compound  symmetry  case  functional  result
ε-NiIn  No. 191  -  r²SCAN  average volume per atom 17.0 Å3/atom
cubic Laves phase DyAl₂  -  -  r²SCAN  enthalpy of formation -0.59 eV per atom
trigonal Ge₃Te₂S  No. 164  -  HSE  calculated lowest direct bandgap 0.38 eV; bandgap calculated with spin–orbit coupling (SOC) 0.23 eV
monoclinic Zn₈PdSc₁₅O₃₂  No. 12  -  HSE  average volume per atom 11.9 Å3/atom
YSc2N3  P-3m1  -  HSE  calculated lowest direct bandgap 1.76 eV
cubic Al₃₂F  No. 215  no spin  r²SCAN  ρ 2.80 g/cc; crystal binding energy relative to isolated atoms 3.58 eV per atom; electronic DOS g(E_F) 0.395 per eV per atom
rock-salt NbC  Fm-3m  dilute H solute  r²SCAN  C-site substitutional solution enthalpy of H 0.06 eV; solution energy of H on the C site at saturation 0.38 eV; H_C defect relaxation volume ΔV_rel -0.8 Å3
orthorhombic Mo₂RuB₂  No. 58  -  r²SCAN  total magnetic moment per atom 0.00 μB/atom
orthorhombic Y₄AgS₂  No. 63  -  r²SCAN  G 40 GPa; Young's modulus 102 GPa
tetragonal RbAuSn₃  No. 107  -  r²SCAN  enthalpy of formation -0.26 eV per atom
Rh3Al5  Cmmm  -  r²SCAN  total magnetic moment per atom 0.00 μB/atom
tetragonal Ba₄Zr₃TiO₁₂  No. 107  (100) face  r²SCAN  E_surf 1.14 J/m^2